First-principles data

Mn₃MoTi₂(110) surface in P4/mmm, 8.3 Å film by PET-OMat-S (machine-learned potential) → surface energy σ 2.51 J/m2
B₂V₂Zr(100) surface in I4/mmm, 6.8 Å film by PET-OMat-S (machine-learned potential) → surface energy σ 2.86 J/m2
AgMo₆(010) surface in Fmmm, 10.9 Å film by AM05 (remark: doubtful: it includes the strain energy of another functional's geometry) → surface energy σ 2.78 J/m2
Ta₃V(110) surface in Fm-3m, 4.5 Å film by LDA → surface energy σ 2.86 J/m2
plattnerite (O₂Pb), (001)-oriented surface, 3.4 Å film by PBEsol → surface energy σ 0.82 J/m2
O₄SiTi(100) surface in P-42₁m, 10.9 Å film by optB86b-vdW+U (remark: doubtful: it includes the strain energy of another functional's geometry) → surface energy σ 1.23 J/m2
Ga3NPAs in Imm2, (100) surface, 3.7 Å film by PBEsol → surface energy σ 0.56 J/m2
La4Bi2AsN2 in C2/m, (010) surface, 4.2 Å film by HSE06 (remark: doubtful: it includes the strain energy of another functional's geometry) → surface energy σ 0.67 J/m2
Pd8AuZn2 in C2/m, (001) surface, 5.9 Å film by HSE12 (remark: doubtful: it includes the strain energy of another functional's geometry) → surface energy σ 1.51 J/m2
CdGeO₆Te(11-20) surface in P312, 10.1 Å film by PBEsol → surface energy σ 1.34 J/m2
TiRh8 in I4/mmm, (110) surface, 11.4 Å film by HSE06 (remark: doubtful: it includes the strain energy of another functional's geometry) → surface energy σ 2.36 J/m2
CoS₄Ti₂(100) surface in C2/m, 11.0 Å film by PBEsol → surface energy σ 2.69 J/m2
Sc₇Y₃(110) surface in C2/m, 9.0 Å film by r²SCAN+D3(BJ)-ATM (remark: doubtful: it includes the strain energy of another functional's geometry) → surface energy σ 1.33 J/m2
MnAg3Se4 in I-42m, (100) surface, 11.7 Å film by PBEsol → surface energy σ 0.17 J/m2
RaO in P63/mmc, (11-20) surface, 7.8 Å film by r2SCAN → surface energy σ 0.44 J/m2
AgHf₂Zn₂(101) surface in P4/mbm, 10.2 Å film by r²SCAN+rVV10 → surface energy σ 2.21 J/m2
MoNb₂W₂(110) surface in Fmm2, 6.5 Å film by r²SCAN+SOC (remark: doubtful: it includes the strain energy of another functional's geometry) → surface energy σ 3.27 J/m2
InSbTe₂(11-20) surface in R3m, 8.6 Å film by WC (remark: doubtful: it includes the strain energy of another functional's geometry) → surface energy σ 0.33 J/m2
Na2TiNi2S4 in C2/m, (010) surface, 3.5 Å film by PBEsol → surface energy σ 0.47 J/m2
Ba4AgGe in C2/c, (001) surface, 6.2 Å film by rev-vdW-DF2 (remark: doubtful: it includes the strain energy of another functional's geometry) → surface energy σ 0.32 J/m2
Ba2SrAg in R3m, (11-20) surface, 6.8 Å film by r²SCAN+D3(BJ)-ATM → surface energy σ 0.45 J/m2
GaIn₂P₂Sb(010) surface in Imm2, 6.3 Å film by vdW-DF-C09 (remark: doubtful: it includes the strain energy of another functional's geometry) → surface energy σ 0.85 J/m2
Nb₃Ru(010) surface in Immm, 9.0 Å film by HSE06 (remark: doubtful: it includes the strain energy of another functional's geometry) → surface energy σ 2.58 J/m2
Ga₄MnRu₅(110) surface in P4/mmm, 8.4 Å film by r2SCAN (remark: doubtful) → surface energy σ 1.99 J/m2